simple cubic As by vdW-DF3-opt2 => mean density of states in a window of roughly ±0.4 eV centred on E$_F$ 0.343 states/eV per atom
NaAgTa$_2$N$_4$ (P1) by DFT-r2SCAN => V/N 15.2 A^3/atom
Ca2IrO4 (I4/mmm), on the lattice of Sr2IrO4 by DFT-PBEsol => mean density of states in a window of roughly ±0.2 eV centred on E$_F$ 0.540 states/eV per atom
LaSiNbO6 (P-31c) by SevenNet-l3i5 (machine-learned potential) => single-crystal elastic constant C44 54.36 GPa, polycrystalline Poisson's ratio ν (Hill average) 0.329, polycrystalline P-wave velocity 6.738 km/s, transverse elastic wave velocity in the polycrystal 3.402 km/s, elastic Debye temperature θ$_D$ 483.9 K
Fe$_2$Sn (P6$_3$/mmc) by DFT-HSE06 => net magnetization 1.77 μB per atom
Mg4Hg4S7Se (P3m1) by DFT-PBEsol => electron band mass 0.09 m0
CuBi$_2$F$_8$ (C2/m) by DFT-r2SCAN => net magnetization 0.09 μB per atom
ordered CuAl$_{0.5}$In$_{2.5}$P$_2$S$_2$ (I-42m) by MACE-MPA-0 (machine-learned potential) => bulk modulus K 68 GPa
delafossite CuAlO2 (R-3m), +1% uniaxial strain along [0001] by DFT-HSE06 => calculated E$_g$^dir 4.020 eV, total energy per atom referenced to zero strain 1.542 meV atom⁻¹, σ (uniaxial, tension positive) 5.433 GPa
K2NiF4-type Ca$_2$GeO$_4$, +1.5% biaxial strain in the (100) plane by TASK => energy at which optical absorption first reaches 10 per micrometre 6.161 eV, reflectivity at 589 nm 8.075 %, 589 nm refractive index 1.794, absorption index k at 589 nm 0.000, 193 nm refractive index 2.133, absorption index k at 193 nm 0.178
Cd$_2$ZnC$_{10}$N$_4$O$_8$H$_{14}$Cl$_4$ (P-1) by BEEF-vdW => calculated E$_g$^dir 2.632 eV
V$_9$Nb$_2$ (C2/m), at 9 GPa by DFT-r2SCAN => V/N 13.6 A^3/atom
InYO$_2$ (Pmmm) by SevenNet-0 (machine-learned potential) => formation energy from the elements -2.06 eV atom⁻¹
ordered Sr$_{0.5}$Ca$_{0.5}$B$_2$C$_2$ (I422) by DFT-HSE06 => V/N 11.3 A^3/atom
Mg$_2$SnS$_4$ (I-42m) by SG4 => electron band mass 0.34 m0
Co$_2$Pt$_2$NiAl (C2/m), -1.5% uniaxial strain along [001] by DFT-r2SCAN (remark: doubtful: the cells may be in different spin or electronic states, so their differences needn't come from the stated change) => mean density of states in a window of roughly ±0.2 eV centred on E$_F$ 0.684 states/eV per atom, spin polarisation near the Fermi level -49.58 %, largest atomic spin magnetic moment 1.833 μ_B
FePtNi$_{14}$ (Amm2), -2.25% biaxial strain in the (100) plane by HISS => mean density of states in a window of roughly ±0.4 eV centred on E$_F$ 0.206 states/eV per atom, spin polarisation near the Fermi level 2.45 %, largest atomic spin magnetic moment 3.353 μ_B
Cs$_2$InCrCl$_6$ (Fm-3m) by r²SCAN50 (remark: not the ground state) => net magnetization 0.30 μB per atom
Rb$_2$SBr$_4$ (I4/mmm), +3% shear strain between [100] and [001] by DFT (LDA) => electron band mass 0.70 m0
SrMg2P2 (I4/mmm), on the lattice of BaMg2P2 by DFT (LDA) => electron band mass 0.29 m0
ordered MnGe$_{0.5}$Sn$_{0.5}$ (P4/mmm) by DFT (LDA) (remark: not the ground state; doubtful: it relaxed to a cell whose proportions differ from the given one's by over 8%) => bulk modulus K 157 GPa
Pd$_3$Fe$_7$ (C2/m), spins ferromagnetic by DFT-r2SCAN => mean density of states in a window of roughly ±0.4 eV centred on E$_F$ 0.699 states/eV per atom, spin polarisation near the Fermi level -65.00 %, largest atomic spin magnetic moment 3.172 μ_B
C$_{18}$H$_{10}$Cl$_2$O$_2$S$_2$ (P-1), at 4.5 GPa by r²SCAN+D3(BJ) => largest C–ligand distance in the first coordination shell 1.481 angstrom, ΔV/V$_0$ -16.03 %
Ti3Rh2Cu2Al (Pmm2), +2.4% biaxial strain in the (001) plane by MS-B86bl => reflectivity at 589 nm 51.87 %, 589 nm refractive index 3.355, absorption index k at 589 nm 2.986, 193 nm refractive index 1.286, absorption index k at 193 nm 2.232